Simulation summary

| Crystal | Space group | Case | Theory | Remark | Result | expt. |
|---|---|---|---|---|---|---|
| Al3CuNiRu | P3m1, no. 156 | neutral nickel antisite on the ruthenium site, 36-atom cell | DFT-r2SCAN | - | N(E) within ~0.4 eV of EF 0.395 states/eV per atom | - |
| AlY3C | Pm-3m, no. 221 | zinc-on-aluminum substitution, 1 in 8 | DFT-r2SCAN | doubtful | net spin magnetic moment per cell 0.482 Bohr magnetons; largest local magnetic moment (spin contribution) 0.132 Bohr magnetons | - |
| SrZn3 | R-3m | - | MACE-MPA-0 (machine-learned potential) | - | bulk modulus B 41 GPa | - |
| GeBiTe3 | P-1, no. 2 | gallium-on-germanium substitution, 1 in 6 | DFT (LDA) | doubtful: it includes the strain energy of another functional's geometry | ΔE_sub -0.2 eV | - |
| Pd5Rh(110) | P4/mmm, no. 123 | 5.8 Å film | DFT-PBEsol | doubtful | N(E) within ~0.2 eV of EF 2.178 states/eV per atom | - |
| WNb2TaS8 | Pmm2, no. 25 | oxygen-on-sulfur substitution (next to 1 Nb and 2 Ta), 1 in 16 | DFT-PBEsol | doubtful: it includes the strain energy of another functional's geometry | ΔE_sub -1.8 eV | - |
| CoAsO4 | Imma, no. 74 | - | PET-OMat-S (machine-learned potential) | without LO-TO splitting | highest optical phonon frequency at Γ 658 cm-1 | - |
| 1T-NbS2 | P-3m1, no. 164 | nickel-on-niobium substitution, 1 in 9 | rVV10 | - | N(E) within ~0.4 eV of EF 0.537 states/eV per atom | - |
| YNiSn | P-62m | (10-10) surface, 12.5 Å film | optPBE-vdW | doubtful: it includes the strain energy of another functional's geometry | γ_surf 1.4 J/m2 | - |
| SmNaTe2(11-20) | R-3m, no. 166 | 4.5 Å film | HISS | - | largest local magnetic moment (spin contribution) 5.106 Bohr magnetons | - |
| LaAlPbGe | P3m1 | - | PBEsol+SOC | - | N(E) within ~0.4 eV of EF 0.480 states/eV per atom | - |
| BeLi2Si | Imm2, no. 44 | - | DFT-r2SCAN | - | average volume per atom 12 Å3/atom | - |
| HfPt4S2Se8 | Cm | sheet, 1 layer | rVV10 | - | EA 4.8 eV | - |
| AgF | P63/mmc, no. 194 | - | DFT-r2SCAN | - | cell length a 3.141 angstrom; length of lattice vector c 6.612 angstrom; crystal density 7.458 g cm⁻³; nearest-neighbor distance averaged over all atoms 2.454 angstrom; average distance d_avg from Ag to the 6 nearest atoms 2.454 angstrom | AgF (rock salt (B1), Fm-3m): density = 7.076 g/cm³ |
| AlAuMgCa(001) | C2/m, no. 12 | 7.6 Å film | DFT-r2SCAN | - | N(E) within ~0.2 eV of EF 0.432 states/eV per atom | - |
| ScCuSSe | C2/m | (100) surface, 12.4 Å film | DFT-HSE06 | - | γ_surf 0.3 J/m2 | - |